According to r²SCAN, B at the Σ13 (431)[-111] symmetric tilt grain boundary in bcc Mo (substituting for Mo 2.3 Å from the boundary plane, one solute atom per 1.01 nm²) (remark: this method missed its lab check) has a solute trapping energy relative to an interstitial site in bulk Mo, negative if trapped of -1.25 eV. At the r²SCAN level, H at the coincidence interface of Mo(110) with TiN(001) (most stable interstitial site, one solute atom per 0.84 nm², matched at 12:10 surface cells, rotated by 26.2°, TiN strained by -1.9% and -4.1%) (remark: not checked against measurements; an idealized interface, with no sites tried inside the TiN) shows a solute trapping energy relative to an interstitial site in bulk Mo, negative if trapped of -0.94 eV.